{"compound": "MgRuAl", "space_group": "Pmmm", "method": "SCAN", "average DOS within approximately ±0.2 eV of the Fermi level [states/eV per atom]": 0.329, "avg. Fermi velocity v_F [10⁵ m/s]": 7.406, "spin polarisation in the vicinity of the Fermi level [%]": 4.09, "maximum local spin moment [Bohr magnetons]": 0.350}
{"compound": "WTaMo4", "space_group": "Cmmm", "method": "HSE12s", "average DOS within approximately ±0.2 eV of the Fermi level [states/eV per atom]": 0.384}
{"compound": "VIr2Zn", "space_group": "P4/mmm", "system": "under biaxial strain of +2% in the (001) plane", "method": "r2SCAN+rVV10", "average DOS within approximately ±0.2 eV of the Fermi level [states/eV per atom]": 0.769, "avg. Fermi velocity v_F [10⁵ m/s]": 4.522}
{"compound": "HfTaSi", "space_group": "Fmmm", "method": "HSE06 hybrid DFT", "average DOS within approximately ±0.2 eV of the Fermi level [states/eV per atom]": 0.448}
{"compound": "SrMg4Sc", "space_group": "F-43m", "system": "+0.8% uniaxial strain along [110]", "method": "HSE06 hybrid DFT", "average DOS within approximately ±0.2 eV of the Fermi level [states/eV per atom]": 0.583, "strain energy E_s [meV/atom]": 0.241, "uniaxial stress (+ tensile, − compressive) [GPa]": 0.410}
{"compound": "TiMoCu", "space_group": "P4/nmm", "method": "HSE06 hybrid DFT", "average DOS within approximately ±0.2 eV of the Fermi level [states/eV per atom]": 0.375}
{"compound": "Ta4Zr2C3", "space_group": "P31m", "method": "AM05", "average DOS within approximately ±0.2 eV of the Fermi level [states/eV per atom]": 0.762}
{"compound": "Mg2ScPd3", "space_group": "P4/mmm", "system": "uniaxially strained by -1.5% along [110]", "method": "r2SCAN+SOC", "average DOS within approximately ±0.2 eV of the Fermi level [states/eV per atom]": 0.435, "uniaxial stress (+ tensile, − compressive) [GPa]": -1.356}